FrCuZrSe3 (francium copper zirconium selenide) (Cmcm, no. 63) by r²SCAN+rVV10 → electric field gradient (EFG) Vzz at zirconium nuclei 2.00 ×10²¹ V/m², EFG asymmetry (Zr) 0.67, absolute value of the nuclear quadrupole coupling constant of zirconium 8.53 MHz, highest-frequency Zr NQR line 2.38 MHz
SrSnSe2 (strontium tin selenide) (Cm, no. 8) by r²SCAN+rVV10 shifted to the HSE06 gap → refractive index along the b axis at 589 nm 3.88, refractive index n for 589 nm light polarised at 20° to the c axis 3.84, index of refraction at 19° to the a-axis for a wavelength of 589 nm 3.98
Cu2HgSiSe3S (Cm) by r²SCAN → shear modulus of elasticity 26.5 GPa, Young modulus 70.5 GPa, lateral contraction ratio ν 0.33, ρ 5.99 g cm⁻³, incompressibility K 68.9 GPa, universal elastic anisotropy (AU) 0.87
La-Y-Sc compound LaYSc3 (C2/m, no. 12) by r²SCAN → shear modulus of elasticity 17.3 GPa, Young modulus 45.8 GPa, lateral contraction ratio ν 0.32, ρ 4.17 g cm⁻³, incompressibility K 42.8 GPa, universal elastic anisotropy (AU) 4.1
La-Pd-Sn compound LaPd5Sn (P4/mmm, no. 123) by r²SCAN → small-sphere absorption in water over the 400–700 nm range 16 μm²/μm³, small-sphere absorption in water over the 700–1350 nm range 4.4 μm²/μm³
Fr3AlH6 (francium aluminum hydride) (Fm-3m, no. 225) by r²SCAN shifted to the HSE06 gap → photon energy at which the direct absorption coefficient reaches 10 μm⁻¹ 4.41 eV, α at 589 nm (direct transitions only) 0.00 per μm, theoretical maximum power conversion efficiency of a 0.5 μm thick solar cell from direct absorption 0.2 %
YCu2Ge (yttrium copper germanide) (Cmcm, no. 63) by r²SCAN → ε2^inter(0.5 eV) 36, ε2^inter(0.75 eV) 25, ε2^inter(1 eV) 15, ε2^inter(1.25 eV) 13, ε2^inter(1.5 eV) 14, ε2^inter(2 eV) 20
NdPS (Pnma, no. 62) by r²SCAN shifted to the HSE06 gap → refractive index na at 589 nm 3.47, refractive index along the b axis at 589 nm 3.63, index of refraction along c at a wavelength of 589 nm 3.13